Simulation summary

trigonal AsSCl (P3m1) | rev-vdW-DF2 | elastic stiffness constant C13 12.17 GPa | elastic stiffness constant C33 32.39 GPa | elastic stiffness constant C44 10.49 GPa | Voigt-Reuss-Hill Poisson ratio ν_VRH 0.262